crystal  space group  system  functional  remark  result
D019 MoIr3  -  nickel at the iridium position (Ni_{Ir}), 1 in every 18 substituted  GGA-PBEsol  -  density of states within about 0.4 eV of the Fermi level 0.661 states/eV per atom
Pt8GaCu7  C2/m, no. 12  dopants on nearby sites  GGA-PBEsol  -  density of states within about 0.4 eV of the Fermi level 0.481 states/eV per atom
SrLa2InN  P2/m, no. 10  aluminum at the indium position (Al_{In}), 1 in every 6 substituted  HSE06 hybrid DFT  -  density of states within about 0.4 eV of the Fermi level 0.386 states/eV per atom
Ag3Ga2  R-3  -  HSE06 hybrid DFT  doubtful  density of states within about 0.4 eV of the Fermi level 0.211 states/eV per atom
MnPd5Si  P4/mmm, no. 123  neutral manganese on the silicon site (Mn_{Si}), periodic cell with 28 atoms  GGA-PBEsol  -  density of states within about 0.4 eV of the Fermi level 0.568 states/eV per atom; spin polarisation near the Fermi level 20.14 %; net spin moment of the cell 20.04 μB; largest spin moment on one atom 3.848 μB
Pd10ZnAg  C2/m, no. 12  -  SG4  -  density of states within about 0.4 eV of the Fermi level 1.269 states/eV per atom; energy of mixing from Pd5Zn and Pd5Ag in the C2/m structure -3.096 meV/atom
Fe11Si5  Pm-3m, no. 221  germanium at the iron position (Ge_{Fe}) (next to 8 Fe), 1 in every 22 substituted  GGA-PBEsol  -  density of states within about 0.4 eV of the Fermi level 0.678 states/eV per atom; spin polarisation near the Fermi level 37.12 %; net spin moment of the cell 20.03 μB; largest spin moment on one atom 2.607 μB
VCu3  I4/mmm, no. 139  -  r2SCAN meta-GGA  -  density of states within about 0.4 eV of the Fermi level 0.625 states/eV per atom